## Mg2Ag2Zn3 [C2/m]
r2SCAN results
PDOS(E_F) of silver 4d orbitals per eV per atom of Ag: 0.029
PDOS(E_F) of zinc 3d orbitals per eV per atom of Zn: 0.005

## LaAg2ZnF8 [P-1]
r2SCAN results
PDOS(E_F) of silver 4d orbitals per eV per atom of Ag: 2.24
PDOS(E_F) of lanthanum 5d orbitals per eV per atom of La: 0.035
PDOS(E_F) of lanthanum 4f orbitals per eV per atom of La: 0.013
PDOS(E_F) of zinc 3d orbitals per eV per atom of Zn: 0.048
PDOS(E_F) of fluorine 2p orbitals per eV per atom of F: 0.25

## NbWB2 [Pmc21]
r2SCAN results
PDOS(E_F) of niobium 4d orbitals per eV per atom of Nb: 0.61
PDOS(E_F) of tungsten 5d orbitals per eV per atom of W: 0.64
PDOS(E_F) of boron 2p orbitals per eV per atom of B: 0.095

## Mg4Ag2Al [R-3m]
r2SCAN results
PDOS(E_F) of silver 4d orbitals per eV per atom of Ag: 0.027
PDOS(E_F) of aluminum 3p orbitals per eV per atom of Al: 0.39

## Ba3Pd4Bi4 [Pmmm]
r²SCAN+rVV10 results
PDOS(E_F) of barium 5d orbitals per eV per atom of Ba: 0.24
PDOS(E_F) of palladium 4d orbitals per eV per atom of Pd: 0.15
PDOS(E_F) of bismuth 6s orbitals per eV per atom of Bi: 0.017
PDOS(E_F) of bismuth 6p orbitals per eV per atom of Bi: 0.38

## Ce3ZnS6 [Cmc21]
r2SCAN results
PDOS(E_F) of cerium 5d orbitals per eV per atom of Ce: 0.041
PDOS(E_F) of cerium 4f orbitals per eV per atom of Ce: 4.59
PDOS(E_F) of zinc 3d orbitals per eV per atom of Zn: 0.002
PDOS(E_F) of sulfur 3p orbitals per eV per atom of S: 0.046

## TiIrZn2 [Pmmn]
r2SCAN results
PDOS(E_F) of titanium 3d orbitals per eV per atom of Ti: 0.89
PDOS(E_F) of iridium 5d orbitals per eV per atom of Ir: 0.32
PDOS(E_F) of zinc 3d orbitals per eV per atom of Zn: 0.011

## ZrPtIn2 [Cmcm]
r2SCAN results
PDOS(E_F) of zirconium 4d orbitals per eV per atom of Zr: 0.77
PDOS(E_F) of platinum 5d orbitals per eV per atom of Pt: 0.16
PDOS(E_F) of indium 5s orbitals per eV per atom of In: 0.017
PDOS(E_F) of indium 5p orbitals per eV per atom of In: 0.13

## K2SrAcO4 [P2/m]
r2SCAN results
PDOS(E_F) of strontium 4d orbitals per eV per atom of Sr: 0.11
PDOS(E_F) of actinium 6d orbitals per eV per atom of Ac: 0.016
PDOS(E_F) of actinium 5f orbitals per eV per atom of Ac: 0.091
PDOS(E_F) of oxygen 2p orbitals per eV per atom of O: 0.79

## Sc2Pt4AlSi3 [P-4m2]
r2SCAN results
PDOS(E_F) of scandium 3d orbitals per eV per atom of Sc: 0.88
PDOS(E_F) of platinum 5d orbitals per eV per atom of Pt: 0.31
PDOS(E_F) of aluminum 3p orbitals per eV per atom of Al: 0.30
PDOS(E_F) of silicon 3p orbitals per eV per atom of Si: 0.36

## CaFeRh [Imma]
r2SCAN results
PDOS(E_F) of calcium 3d orbitals per eV per atom of Ca: 0.32
PDOS(E_F) of iron 3d orbitals per eV per atom of Fe: 1.06
PDOS(E_F) of rhodium 4d orbitals per eV per atom of Rh: 0.43

## Ca2Pt2Au [Immm]
r2SCAN results
PDOS(E_F) of calcium 3d orbitals per eV per atom of Ca: 0.16
PDOS(E_F) of platinum 5d orbitals per eV per atom of Pt: 0.24
PDOS(E_F) of gold 5d orbitals per eV per atom of Au: 0.11